Computed values

- In3V2NiSe6 [P-62m]: r²SCAN volume 22.6 Å³ per atom
- tetragonal Au2LaTiZn [#119]: PBEsol bulk modulus 105 GPa
- LaPtSi [I41md], -1.5% biaxial strain in the (001) plane: PBEsol density of states within about 0.2 eV of the Fermi level 0.630 states/eV per atom, mean in-plane stress, positive in tension -2.337 GPa
- orthorhombic ordered In0.5Al0.5 [#59]: PBEsol Drude plasma energy (mean over directions) 9.546 eV, resistivity times mean free path, ρλ (mean over directions) 6.987 10⁻¹⁶ Ω m²
- GeO2 [P-3m1]: rVV10 lowest optical phonon at the zone centre (negative if imaginary) 377.7 cm⁻¹
- tetragonal GaNaO4V [#82]: HSE06 volume 15.2 Å³ per atom
- tetragonal PdS [#131]: PET-OMAD-S (machine-learned potential) shear modulus (Hill average) 17.85 GPa, Young's modulus (Hill average) 50.69 GPa, elastic constant C11 137.1 GPa, elastic constant C12 53.91 GPa, elastic constant C13 112.8 GPa, elastic constant C33 228.1 GPa
- monoclinic K2S4SnTh [#10]: HSE06 formation energy -1.50 eV per atom